Simulation summary

| crystal | space group | case | method | result |
|---|---|---|---|---|
| Cu2GaAlO4 (copper gallium aluminum oxide) | P2/m | at 2.5 GPa | DFT (PBE) | longest O–X distance (X = first-shell neighbor) 2.013 Å; change in cell volume -1.591 % |
| TaNbO5 (tantalum niobium oxide) | Pm | +2% uniaxial strain along [001], other dimensions held | DFT (LDA) | longest O–X distance (X = first-shell neighbor) 2.273 Å |
| vanadium(IV) oxide(B) | - | -1% biaxial strain in the (100) plane | DFT (PBE) | longest O–X distance (X = first-shell neighbor) 2.127 Å; out-of-plane strain ε_⊥ for the (100) orientation 1.088 % |
| niobium(IV) oxide (NbO2) | C2/m | -3% uniaxial strain along [001] | DFT (PBE) | longest O–X distance (X = first-shell neighbor) 2.140 Å; avg. transverse strain ε_T 0.860 % |
| Hf2ZrTiO8 (hafnium zirconium titanium oxide) | P2 | -0.8% uniaxial strain along [001] | DFT (PBE) | longest O–X distance (X = first-shell neighbor) 2.172 Å; avg. transverse strain ε_T 0.290 % |
| ditantalum pentoxide (Ta2O5) | Pmm2 | +2% biaxial strain in the (100) plane | DFT (PBE) | longest O–X distance (X = first-shell neighbor) 2.275 Å; out-of-plane strain ε_⊥ for the (100) orientation -0.331 % |
| hafnium germanate (HfGeO4) | Cmmm | - | DFT (PBEsol) | longest O–X distance (X = first-shell neighbor) 2.101 Å |
| Ga3AlO6 | Cm | +1.5% biaxial strain in the (001) plane | DFT (PBEsol) | longest O–X distance (X = first-shell neighbor) 2.088 Å; out-of-plane strain ε_⊥ for the (001) orientation -0.891 % |